DFT results

At the PBE level, the (010) surface of Y2O3 (space group Pbcn) (5.8 Å film) shows a mean distance to the nearest neighbour of 2.178 Å, a distance between the film's outermost nuclei of 4.780 Å and a shortest distance between two atoms of 2.067 Å.

According to PBE, the (100) surface of PdNiGeSi (space group Pmn21) (5.0 Å film) has a mean distance to the nearest neighbour of 2.341 Å, a distance between the film's outermost nuclei of 3.371 Å and a shortest distance between two atoms of 2.260 Å.